First-principles data

When the C40 TaSi₂(0001) homojunction at an interfacial O coverage of 6.7 atoms nm⁻² (stack given from the bottom upwards, close-packed rows aligned) is calculated with r²SCAN (remark: an idealized interface; a lower structure may exist), the net Bader charge per area of the O is -10.5 e/nm². We ran r²SCAN on the Mo-terminated A15 Mo3Si(001) / 2.8 O atoms per nm² / Mo2Si-terminated A15 Mo3Si(001) junction (stack given from the bottom upwards, close-packed rows aligned) (remark: an idealized interface) and found that its net Bader charge per area of the O is -3.7 e/nm². When the bcc-W(110)/fcc-Cu(111) interface at an interfacial O coverage of 15.1 atoms nm⁻² (bottom-up sequence, lattice matching 14:18 (surface cells), largest strain 1.3%, in-plane rotation of close-packed rows 6° per successive crystal) is calculated with r²SCAN (remark: an idealized interface), the net Bader charge per area of the O is -17.5 e/nm². When the RuSi(110)/O/RuSi(110) sandwich (CsCl-type RuSi, 3.3 O atoms per nm²) (stack given from the bottom upwards, close-packed rows aligned) is calculated with r²SCAN (remark: an idealized interface; a lower structure may exist), the net Bader charge per area of the O is -5.3 e/nm². We ran r²SCAN on the fcc Ir(001) / 15.2 O atoms per nm² / fcc Ir(001) junction (listed from the bottom up, close-packed rows parallel) (remark: an idealized interface; a lower structure may exist) and found that its net Bader charge per area of the O is -13.5 e/nm². We ran r²SCAN on the B20 CoSi(001) homojunction at an interfacial O coverage of 2.6 atoms nm⁻² (stack given from the bottom upwards, close-packed rows aligned) (remark: an idealized interface) and found that its net Bader charge per area of the O is -4.3 e/nm². When the bcc molybdenum (110) junction containing 21.4 oxygen atoms per square nanometre at the interface (stack given from the bottom upwards, close-packed rows aligned) is calculated with r²SCAN (remark: an idealized interface; a lower structure may exist), the net Bader charge per area of the O is -24.4 e/nm². When the C40 NbSi₂(0001) homojunction at an interfacial O coverage of 3.3 atoms nm⁻² (stack given from the bottom upwards, close-packed rows aligned) is calculated with r²SCAN (remark: an idealized interface; a lower structure may exist), the net Bader charge per area of the O is -5.6 e/nm². We ran r²SCAN on the bcc Mo(110) / 2.6 O atoms per nm² / fcc Cu(111) junction (listed from the bottom up, matched at 11:14 surface cells, strained by up to 1.7%, each crystal's close-packed rows turned from the last one's by 4°) (remark: an idealized interface) and found that its net Bader charge per area of the O is -3.0 e/nm². We ran r²SCAN on the PtSi(010)/O/PtSi(010) sandwich (MnP-type PtSi, 7.5 O atoms per nm²) (stack given from the bottom upwards, close-packed rows aligned) (remark: an idealized interface; a lower structure may exist) and found that its net Bader charge per area of the O is -12.5 e/nm². We ran r²SCAN on the Ir2Si-terminated MnP-type IrSi(101) / 2.4 O atoms per nm² / Ir2Si-terminated MnP-type IrSi(101) junction (layers listed bottom to top, parallel close-packed rows, the two electrodes aligned) (remark: an idealized interface) and found that its net Bader charge per area of the O is -3.8 e/nm². When the hcp Ru(0001) / 14.7 O atoms per nm² / CsCl-type NiAl(110) junction (listed bottom to top, 13:7 surface-cell match, strain ≤ 1.1%, close-packed rows parallel) is calculated with r²SCAN (remark: an idealized interface; a lower structure may exist), the net Bader charge per area of the O is -24.2 e/nm². We ran r²SCAN on the IrAl(110)/O/IrAl(110) sandwich (CsCl-type IrAl, 7.9 O atoms per nm²) (stack given from the bottom upwards, close-packed rows aligned) (remark: an idealized interface; a lower structure may exist) and found that its net Bader charge per area of the O is -13.3 e/nm². We ran r²SCAN on the hcp Ru(0001) / 15.9 O atoms per nm² / fcc Rh(111) junction (listed from the bottom up, strained by up to 0.3%, close-packed rows parallel) (remark: an idealized interface) and found that its net Bader charge per area of the O is -14.2 e/nm².